First-principles data

Crystal & Space group & System & Functional & Remark & Result \\
\hline
non-crystalline In–Ga–Zn oxide with [In]:[Ga]:[Zn] = 1:3:2 & - & O atom (bonded to 2 In and 1 Ga; 2.72 Å from the defect) at interstitial H (charge +1; as a hydroxyl; nearest metals Ga at 2.5 Å, In at 2.6 Å, Zn at 2.7 Å, Ga at 2.9 Å and Ga at 3.3 Å) & HSE06 on r2SCAN geometries & such values missed their lab check; a learned potential made the glass & quadrupole coupling C_Q of ¹⁷O 5.81 MHz \\
an isolated pair of neutral Ne and Se atoms & - & lowest electronic state found & scalar-relativistic r2SCAN & - & highest occupied orbital energy (1 Å apart) -4.87 eV; highest occupied orbital energy (1.1 Å apart) -4.94 eV; highest occupied orbital energy (1.2 Å apart) -5.05 eV; highest occupied orbital energy (1.3 Å apart) -5.19 eV; highest occupied orbital energy (1.4 Å apart) -5.34 eV; highest occupied orbital energy (1.5 Å apart) -5.47 eV \\
Ga-N cleavage by OH⁻(aq) in a model of GaN in alkali (cluster: [Ga(OH)3-NH2]⁻) & - & 3 further explicit waters, etchant at 1 mol/L, hydrolysis & r2SCAN-D4/SMD//B3LYP-D4 & this method missed its lab check; the change with temperature is unreliable; continuum solvation is poor at so high a charge; the metal has fewer neighbors than in many solids, so may react far more easily than its film; the metal may hold too few waters; ωB97M-V's barriers on metals are below measured ones & log10 of the Eyring rate per bond in s⁻¹ (80 °C, 1 mol/L of etchant) 10.1 \\
Rh(211) surface reaction between an adsorbed hfac ligand and N2H4* that produces H(hfac)* and NH2NH* & - & Hhfac: hexafluoroacetylacetone (enol), hfac: hexafluoroacetylacetonate & rev-vdW-DF2 & not checked against measurements & reaction energy (each species adsorbed separately) -0.22 eV \\
decomposition step of surface-bound cyclic C(CHCH3)CHCHCHCH to cyclic C(CHCH2)CHCHCHCH plus adsorbed H on Mo(110) & - & - & r2SCAN+rVV10//rev-vdW-DF2 & not checked against measurements & reaction energy (each species adsorbed separately) -0.88 eV \\
SiC & P63mc, No. 186 & 4H polytype, in biaxial tension in (11-20), equal strains in the plane, free along its normal & HSE06 on r2SCAN geometries & on a coarse k-mesh that may miss the band edges & band gap (at r2SCAN's highest stress) 2.24 eV \\
bixbyite In2O3 & Ia-3 & C on O's site next to C on O's site, in its lowest form at each charge & DD-r2SCAN & not checked against measurements & lowest principal value of the elastic dipole (positive if it expands the crystal) (charge +2, Fermi level at the valence band top) 5.9 eV; middle principal value of the elastic dipole (positive if it expands the crystal) (charge +2, Fermi level at the valence band top) 12.5 eV; highest principal value of the elastic dipole (positive if it expands the crystal) (charge +2, Fermi level at the valence band top) 17.7 eV \\
W5Si3 & I4/mcm, No. 140 & single Si self-diffusion hop by the vacancy mechanism, 3.33 Å jump with fractional vector -0.16, -0.16, -0.5, from the 8h Si site to an equivalent one & r2SCAN + a wind-force scattering model & this method missed its lab check; its sign is often wrong in transition metals & electron-wind coefficient K, the wind's effective charge times the resistivity (negative if pushed along the electron flow) (current along the jump) 45 μΩ cm; electron-wind coefficient K, the wind's effective charge times the resistivity (negative if pushed along the electron flow) (current along c) 36 μΩ cm; electron-wind coefficient K, the wind's effective charge times the resistivity (negative if pushed along the electron flow) (current across c) 58 μΩ cm \\
clean (111) surface of copper & - & reaction [C6H5N]H* + RuO4 → [C6H5N]ORuO2(OH)* at a full inhibitor layer of aniline (bound by aniline → C6H6N* + ½ H2; 5.4 per nm²), less one molecule per cell,, 1.48 nm² cell & optB88-vdW//r2SCAN+rVV10 & not checked against measurements & transition-state energy (relative to the separated reactants) 0.21 eV; reaction energy (from the separated reactants to the adsorbed products) -1.54 eV \\
Si-doped GaN (P63mc, 2.08% of Ga sites substituted, 9.2×10²⁰ cm⁻³) & - & periodic array of neutral dopants, at the undoped r2SCAN lattice, no spin-orbit coupling & HSE06 on r2SCAN geometries & not checked against measurements & band velocity relative to the undoped band's (corrected for the array's band folding, at the Fermi surface) 1.01; spectral weight kept by the unfolded band (at the Fermi surface) 99 %; share of the band on Si (at the Fermi surface) 0.5 %; share of the band on the replaced atom before doping (at the Fermi surface) 0.7 % \\
Ru & P63/mmc, No. 194 & exchange of a solute Ir atom with a neighboring Ru vacancy, 2.7 Å jump with fractional vector 1, 1, 0 & DFT-PBEsol & not checked against measurements & energy barrier 2.66 eV \\
HfZrO4 & P21 & P on O's site, an ordered alloy, on the 2a site with 2 Zr + 1 Hf + 1 O neighbours at a mean 2.21 Å & DFT-HSE06 & the host's gap may be too narrow; not checked against measurements & transition level above valence band (+3/+1) 2.84 eV; transition level below conduction band (+3/+1) 2.90 eV; transition level above valence band (+1/-1) 3.32 eV; transition level below conduction band (+1/-1) 2.42 eV \\
N on O's site in amorphous In-Ga-Zn oxide (In:Ga:Zn = 1:1:2) & - & at an O site originally bonded to Ga at 1.86 Å, Ga at 1.88 Å, Zn at 1.99 Å & DFT-HSE06 & a learned potential made the glass; not checked against measurements, and a related check on crystals missed; the RPA puts such levels lower in energy; one site in one model; includes a lasting rearrangement of the glass & transition level below conduction band (+1/-1) 1.19 eV \\
gaseous SnH2(thf) & - & name: dihydrido(tetrahydrofuran)tin & binary-encounter-Bethe (BEB) theory on Hartree-Fock orbitals with an ωB97M-V threshold & not checked against measurements & peak total electron-impact ionization cross section 16.3 Å²; electron energy at the peak of the ionization cross section 68 eV \\
Ta (single atom) / free-standing pristine 1L 1H-MoTe2 & - & at the transition state for passing through & r2SCAN+rVV10 & the top is a crossing of two electronic states & distance from the sheet's mid-plane 2.97 Å; Bader charge of Ta 0.76 e; shortest Ta-Te distance 2.59 Å; shortest Ta-Mo distance 2.93 Å; deformation energy of the sheet 1.00 eV \\
ZrO2 (polar orthorhombic Pca2₁) doped with Mn on 3.12% of the cation sublattice and charge-balanced by vacancies on 1.56% of O sites & - & stress-free, one quasi-random Zr31MnO63 cell & DFT-r2SCAN & not checked against measurements & theoretical band gap (counting any defect levels) 2.14 eV \\
bare W(110) & - & C atom (in C2H5; bonded to 2 H and C, and to 3 W of the surface) of reacted ZnEt2 (split into C2H5Zn (on W) and C2H5 (on W)), coverage 0.88 per nm² & r2SCAN ΔSCF on r2SCAN+rVV10 geometries & not checked against measurements; other products may be lower & core-level C 1s binding-energy shift (relative to C bonded to 2 H, C and Zn in gaseous ZnEt2, after adding the adsorbate-free surface's work function) 0.27 eV; initial-state part of the C 1s shift (relative to C bonded to 2 H, C and Zn in gaseous ZnEt2, after adding the adsorbate-free surface's work function) 3.13 eV; final-state (screening) part of the C 1s shift (relative to C bonded to 2 H, C and Zn in gaseous ZnEt2, after adding the adsorbate-free surface's work function) -2.86 eV \\
clean Si(001)-(2×1) with a top layer of As & - & reaction P (adatom) + As (top layer) → P (top layer) + As (adatom) (an adatom's exchange into the top layer), 2.36 nm² cell & rev-vdW-DF2//r2SCAN+rVV10 & not checked against measurements & activation barrier 0.71 eV; reverse barrier 0.06 eV \\
the gas-phase dissociation Ti(tBu)Cl3 → TiCl3 + tBu & - & - & B2GP-PLYP-D3(BJ)//ωB97X-D3(BJ) & not checked against measurements & bond dissociation energy at 0 K 2.19 eV \\
non-crystalline In–Ga–Zn oxide with [In]:[Ga]:[Zn] = 2:1:3 & - & Zn atom (bonded to 4 O; to 3 O without the defect; 3.04 Å from the defect) at an O vacancy (charge 0; the missing O was bonded to 2 In, 1 Ga and 1 Zn; nearest metals In at 1.9 Å, In at 2.2 Å, Ga at 2.4 Å, Zn at 3.0 Å and Zn at 3.4 Å) & DFT-r2SCAN & such values missed their lab check; a learned potential made the glass; includes a lasting rearrangement of the glass & quadrupole coupling C_Q of ⁶⁷Zn -28.2 MHz; field-gradient asymmetry η 0.74 \\
NH2–TiSi2(131) adsorption system (Strukturbericht C54 substrate, Si/Ti termination, Miller indices in the a < b < c setting) & - & - & r2SCAN+rVV10//rev-vdW-DF2 & the same calculation in rev-vdW-DF2 missed its lab check & formation energy (against NH3(g) and H2(g)) -1.17 eV \\
amorphous ZrO2 & - & one He atom, at one cell's lowest site, centred 2.38 Å from the nearest atom of the undisturbed glass, closest contact He to O 2.45 Å & PBE0-D3(BJ) on r2SCAN+rVV10 geometries & not checked against measurements; a learned potential made the glass & solution energy (from the free gas, negative if bound) 0.16 eV \\
GaSb & F-43m, No. 216 & C_Sb at the (111) CTB, a rotation twin, charge -1 & HSE06 on r2SCAN geometries & not checked against measurements & segregation energy (on the site nearest the fault plane, negative if bound, from the side of the polar fault on which the guest's energy is lower) 0.049 eV; segregation energy (on the lowest site near the fault, negative if bound, from the side of the polar fault on which the guest's energy is lower) 0.004 eV \\
reaction chain-C6* → CCCC* + C2* on Si-terminated tetragonal MoSi2(112) & - & chain-C6: a chain of bare carbon atoms & RPBE//rev-vdW-DF2 & - & activation barrier from the adsorbed reactant 2.29 eV \\